formula	method	shortest adsorbate-to-substrate Si–Co bond distance [Å]	shortest Si-Si bond length at the adsorbate/surface interface [Å]	r(C–H) within the adsorbate [Å]	r(C–Si) within the adsorbate [Å]	r(Si–F) within the adsorbate [Å]
adsorbed SiFCH$_{3}$ on Si-terminated CoSi$_{2}$(111)	rev-vdW-DF2	2.23	2.40	1.10	1.87	1.63